First-principles data

[r²SCAN] ZnS in F-43m, in tension along [100], other stresses relaxed (remark: past the first instability in r2SCAN): distance between the Zn-S neighbours that the load stretches most (at 32.5% tensile strain) = 2.511 Å, distance between the Zn-S neighbours that the load stretches most (at 35% tensile strain) = 2.533 Å, distance between the Zn-S neighbours that the load stretches most (at 37.5% tensile strain) = 2.555 Å, distance between the Zn-S neighbours that the load stretches most (at 40% tensile strain) = 2.578 Å, distance between the Zn-S neighbours that the load stretches most (at 42.5% tensile strain) = 2.601 Å, distance between the Zn-S neighbours that the load stretches most (at 45% tensile strain) = 2.625 Å